Calculated properties

trigonal SnSTe (P3̄m1) by optB88-vdW → lowest optical phonon at the zone centre (negative if imaginary) 27.82 cm⁻¹
tetragonal V₂AuCu (P4mm) by SOGGA11 → lowest optical phonon at the zone centre (negative if imaginary) 125.4 cm⁻¹
CrB-type YGe by SevenNet-0 (machine-learned potential) → lowest optical phonon at the zone centre (negative if imaginary) 72.62 cm⁻¹
orthorhombic ordered Cd₀.₅Hg₀.₂₅Zn₀.₂₅Te (Pmm2) by N12 → lowest optical phonon at the zone centre (negative if imaginary) 25.59 cm⁻¹